At the optB88-vdW//rev-vdW-DF2 level, the dissociation of adsorbed CHCHO into adsorbed CHCO and H on Rh(100) (remark: the same calculation in rev-vdW-DF2 missed its lab check) shows an E_a from the adsorbed reactant of 0.72 eV. At the rev-vdW-DF2 level, the reaction Ir(EtCp)(cod)* → Ir(cyclo[CCH2CH2CHCHCH2CH2CH])(EtCp)* + H* on Ir(211) precovered with 7.7 NH per nm² (1.82 nm² cell, cod: 1,5-cyclooctadiene) (remark: this method missed its lab check on clean surfaces' barriers; an adsorbed state may be short-lived) shows an E_a from the adsorbed reactant of 0.99 eV. According to rev-vdW-DF2, the reaction N2H4* → 2 NH2* on Ru(0001) precovered with 3.1 Me-amd per nm² (1.59 nm² cell, Me-amd: N,N'-dimethylacetamidinate) (remark: this method missed its lab check on clean surfaces' barriers) has an E_a from the adsorbed reactant of 0.50 eV and a reverse activation barrier from the separately adsorbed products of 2.53 eV. According to optB88-vdW//rev-vdW-DF2, the reaction HI* → H* + I* on Mo(110) precovered with 1.7 PhEt per nm² (1.75 nm² cell, PhEt: ethylbenzene) (remark: the same calculation in rev-vdW-DF2 missed its lab check on clean surfaces' barriers; the search may have missed a lower arrangement of the layer; the saddle is mainly another motion than the bond's breaking) has an E_a from the adsorbed reactant of 0.03 eV and a reverse activation barrier from the separately adsorbed products of 2.56 eV. According to r²SCAN+rVV10//rev-vdW-DF2, the surface reaction Ni(CH₂CHCH₂)(CH₂CHCH)(a) → Ni(CH₂CHCH₂)(a) + CH₂CHCH(a) on NiSi(010) terminated by both Ni and Si atoms (cell with b < a < c) (remark: the same calculation in rev-vdW-DF2 missed its lab check) has an E_a from the adsorbed reactant of 0.67 eV.